Simulation summary

Crystal  Space group  System  Method  Result
LuScMg3Cd3  Pmm2  -  r2SCAN meta-GGA  energy of formation -0.22 eV/atom
orthorhombic Ge$_7$SiAs$_8$Se$_8$  Fdd2, #43  -  HSE06 hybrid DFT  theoretical least direct gap 2.22 eV
orthorhombic Ga$_2$SrO$_4$  Pnma, #62  -  r2SCAN meta-GGA  net moment 0.00 μB/atom
orthorhombic TiGa$_3$ZnN$_5$  C222$_1$, #20  temperature: 300  r2SCAN meta-GGA  lattice thermal conductivity along c at 300 K by the Boltzmann equation in r2SCAN 62.94 W/(m K)
monoclinic LiCs$_2$PS$_4$  C2, #5  -  r2SCAN meta-GGA  energy of formation -1.20 eV/atom
tetragonal AlCsH$_4$  I4$_1$/amd, #141  -  G₀W₀@r2SCAN (with r2SCAN's spin-orbit coupling added)  theoretical least direct gap by G0W0 with spin-orbit coupling 7.27 eV; theoretical excess of the least direct gap over the band gap by G0W0 with spin-orbit coupling 0.15 eV
orthorhombic PdMgLi$_2$O$_3$  Pmmm, #47  -  r2SCAN meta-GGA  volume 10.2 Å³/atom
tetragonal InPd$_2$Lu$_2$  P4/mbm, #127  -  r2SCAN meta-GGA  density 10.82 g/cm³; energy above competing phases -14 meV/atom; cohesive energy 4.76 eV/atom; states at Fermi level 0.45 per eV per atom
monoclinic SnCs$_2$GeI$_6$  Cm, #8  -  r2SCAN+rVV10  density 4.53 g/cm³; energy above competing phases 19 meV/atom; cohesive energy 2.76 eV/atom
TaI3F6  C2  -  r2SCAN+D4  density 4.58 g/cm³
rhombohedral InBiTeSe$_2$  R3m, #160  -  r2SCAN meta-GGA  density 6.69 g/cm³; energy above competing phases 78 meV/atom; cohesive energy 2.84 eV/atom
rhombohedral NbGaPb$_2$O$_6$  R3, #146  -  r2SCAN meta-GGA  net moment 0.00 μB/atom